When HgZn3S4 (space group P3m1) (-1.5% biaxial strain in the (0001) plane) is calculated with DFT-PBE, the volume is 21 Å³/atom.